Simulation summary

HSE06+rVV10 on r2SCAN+rVV10 geometries gives lone hafnium atom on a free-standing one-layer h-BN membrane with a 21.8° pentagon/heptagon tilt grain boundary of the B-B bonded type (remark: the same calculation in r2SCAN+rVV10 missed its lab check) a binding energy (at its deepest site, against the free atom, positive if bound) of 1.77 eV and an energy relative to an adatom on the pristine sheet (at its deepest site) of -1.00 eV.
RPBE on rescaled r2SCAN geometries predicts that the defect pair formed by two off-centre O-on-Ir substitutionals in iridium (Ir) [Fm-3m] (108-site supercell, 2.41 Å apart, on lattice sites 2.72 Å apart, sharing no host neighbours, one O beside 2 Ir, one O beside 3 Ir) (remark: the same calculation in r2SCAN missed its lab check on indium's pairs in Cu and Ag; may include binding to the vacancy beside O; the interaction reaches far, so further shells and periodic images may matter) has a binding energy (positive if they attract) of 0.669 eV.
rev-vdW-DF2 on r2SCAN+rVV10 geometries gives Nb single atom on pristine InSe monolayer, free-standing (remark: the same calculation in r2SCAN+rVV10 missed its lab check; a lower state that displaces an atom of the sheet isn't counted) a binding energy (at its deepest site, against the free atom, positive if bound) of 3.90 eV.
r2SCAN predicts that the interstitial H-H pair in copper (Cu) [Fm-3m] (108-site supercell, 4.38 Å apart, sharing no host neighbours, each H beside 6 Cu) (remark: not checked against measurements) has a binding energy (positive if they attract) of 0.007 eV.
RPBE on rescaled r2SCAN geometries predicts that the Mo-N pair (Mo on Al's site and interstitial N) in Al [Fm-3m] (108-site supercell) (remark: not checked against measurements; takes r2SCAN's k-mesh correction, which is too large for this functional; the interaction reaches far, so further shells and periodic images may matter; may not be converged with the k-mesh) has a binding energy (of the most stable configuration found, positive if they attract) of 0.153 eV.
RPBE on rescaled r2SCAN geometries predicts that the Al_Ru + C_i defect complex in ruthenium (Ru) [P6₃/mmc] (96-site supercell) (remark: not checked against measurements; the interaction reaches far, so further shells and periodic images may matter) has a binding energy (of the most stable configuration found, positive if they attract) of 0.156 eV.
rev-vdW-DF2 on r2SCAN+rVV10 geometries predicts that single Ti adatom on a free-standing h-BN monolayer containing a single N vacancy (remark: the same calculation in r2SCAN+rVV10 missed its lab check; a lower state that displaces an atom of the sheet isn't counted) has a binding energy (at its deepest site, against the free atom, positive if bound) of 3.31 eV and an energy relative to an adatom on the pristine sheet (at its deepest site) of -2.40 eV.
rev-vdW-DF2 on r2SCAN+rVV10 geometries predicts that 1T-TiS₂ monolayer, free-standing, with adjacent upper-face and lower-face S vacancies at minimum separation and one Ir atom (remark: the same calculation in r2SCAN+rVV10 missed its lab check; includes a lasting relaxation of the sheet; the empty opening is metastable) has a binding energy (at its deepest site, against the free atom, positive if bound) of 6.61 eV, an energy relative to the free atom (at the transition state for passing through) of -5.58 eV, an energy relative to an adatom on the pristine sheet (at its deepest site) of -0.81 eV and an energy relative to an adatom on the pristine sheet (at the transition state for passing through) of 0.21 eV.